## hexagonal titanium silicide (Ti3Si5) in P-62m
MACE-MPA-0 (machine-learned potential) results
formation enthalpy: -0.43 eV per atom

## trigonal Mg3HgSe2Te2 in P3m1
PET-OMat-S (machine-learned potential) results
formation enthalpy: -0.83 eV per atom

## AgHg2GaSe4 in I-42m
vdW-DF-cx results
remark: doubtful: it includes the strain energy of another functional's geometry
formation enthalpy: -0.32 eV per atom

## monoclinic tungsten vanadium nitride (WVN) in C2/m
DFT-LDA results
remark: doubtful: it includes the strain energy of another functional's geometry
formation enthalpy: -0.89 eV per atom

## tetragonal magnesium cadmium mercury telluride (MgCd2HgTe4) in P-42m
DFT (PBEsol) results
formation enthalpy: -0.43 eV per atom

## hexagonal Zr6FeIn2 intermetallic in P-62m
DFT (PBEsol) results
formation enthalpy: -0.28 eV per atom

## tetragonal potassium calcium fluoride (K3Ca2F7) in I4/mmm
rVV10 results
remark: doubtful: it includes the strain energy of another functional's geometry
formation enthalpy: -3.47 eV per atom

## rhombohedral Ti2CSn in R-3m
r2SCAN meta-GGA results
formation enthalpy: -0.79 eV per atom

## BaMgTe2 in Cmcm
DFT-LDA results
formation enthalpy: -1.34 eV per atom

## cubic calcium cobalt boride (CaCo3B) in Pm-3m
r2SCAN meta-GGA results
remark: doubtful: the cell's symmetry or starting geometry may have kept it from a lower structure
formation enthalpy: 0.15 eV per atom

## Ga4Si in I4/m
r2SCAN meta-GGA results
formation enthalpy: 0.29 eV per atom

## tetragonal Na2ZnSiSe4 in I-42m
PBEsol+D4 results
formation enthalpy: -0.76 eV per atom